At the r²SCAN level, a Zn atom (neighbours O at 1.79, 1.84 and 2.07 Å; nearest metal In at 2.94 Å; 2.11 Å from the defect) at an O vacancy (charge +2; the missing O was bonded to 1 In, 1 Ga and 1 Zn; nearest metals Zn at 2.1 Å, In at 2.5 Å, Ga at 3.0 Å, Ga at 3.1 Å and Ga at 3.5 Å) in a-InGaZnO4 obtained at a quenching rate of 270 K ps⁻¹ (remark: not checked against measurements; a learned potential made the glass; without the cell's charged background, about 0.2 eV higher per unit of positive charge; with the core hole its sign may differ) shows an initial-state Zn 1s binding-energy shift (relative to its element's mean in the defect-free film) of 1.17 eV and an initial-state Zn 1s binding-energy shift (relative to the same atom without the defect) of 1.51 eV.
At the r²SCAN level, a Zn atom (bonded to 4 O; 3.51 Å from the defect) at interstitial H (charge -1; as H on metal; nearest metals Zn at 1.7 Å, Zn at 1.7 Å, In at 2.6 Å, Zn at 2.8 Å and Zn at 3.0 Å) in amorphous In-Zn-O with In:Zn = 1:3 (remark: not checked against measurements; a learned potential made the glass; usually not the lowest form at this charge; includes a lasting rearrangement of the glass; without the cell's charged background, about 0.2 eV higher per unit of positive charge; with the core hole its sign may differ) shows an initial-state Zn 1s binding-energy shift (relative to its element's mean in the defect-free film) of -0.36 eV and an initial-state Zn 1s binding-energy shift (relative to the same atom without the defect) of -0.02 eV.